DFT results

HSE06+D3 run on PbRuO3 [P21/m], at 4 GPa finished: calculated band gap = 0.95 eV